Simulation summary

With r2SCAN, we obtain for interstitial Ar in orthorhombic YF3 (Pnma) (remark: the guest may have taken a host atom's site; this charge state isn't settled) a shortest Ar–F separation, defect charge +1 of 2.58 Å.